With HSE06, we obtain for Cd4 Mg3 S5 Se2 [R3m] (on the lattice of Mg3Zn4S5Se2) a calculated smallest direct gap of 2.911 eV.
With r2SCAN, we obtain for BaCO3 [Ama2] (on the lattice of SrCO3) (remark: doubtful: a control may not isolate what it is meant to, or may not be quite as described) a calculated smallest direct gap of 5.072 eV.